{"compound": "β-Ga2O3", "space_group": "C2/m", "system": "Al on Ga's site next to interstitial O, charge -1, spin 1/2, on the Ga site with 6 O at a mean 2.00 Å, about C1 symmetry, nucleus: Ga with 5 O at 1.87 to 2.00 Å, 2.0 Å from the atom with the most spin", "method": "HSE", "remark": "this charge is never the stable one; the isotropic part lacks core polarization", "principal ⁶⁹Ga hyperfine value (smallest in size) [MHz]": -77.8, "principal ⁶⁹Ga hyperfine value (middle in size) [MHz]": -79.1, "principal ⁶⁹Ga hyperfine value (largest in size) [MHz]": -82.7}
{"compound": "GaN", "system": "point defect Ge_N, charge +2, spin 3/2, about C3v symmetry, nucleus: Ga with 3 N at 1.90 Å and 1 Ge at 2.39 Å, 2.39 Å from the atom with the most spin, mean of 3 alike", "method": "HSE", "remark": "the isotropic part lacks core polarization", "principal ⁶⁹Ga hyperfine value (smallest in size) [MHz]": 8.89, "principal ⁶⁹Ga hyperfine value (middle in size) [MHz]": -44.3, "principal ⁶⁹Ga hyperfine value (largest in size) [MHz]": -44.4}
{"compound": "InGaZnO₄", "space_group": "#10", "system": "nearest-neighbor Oᵢ–Al_Zn pair, Ga and Zn ordered in rows, charge 0, spin 1/2, about C1 symmetry, nucleus: Ga with 4 O at 1.82 to 1.91 Å, 3.43 Å from the atom with the most spin", "method": "HSE", "remark": "this charge is never the stable one; the isotropic part lacks core polarization", "principal ⁶⁹Ga hyperfine value (smallest in size) [MHz]": -34.4, "principal ⁶⁹Ga hyperfine value (middle in size) [MHz]": -44.1, "principal ⁶⁹Ga hyperfine value (largest in size) [MHz]": -44.6}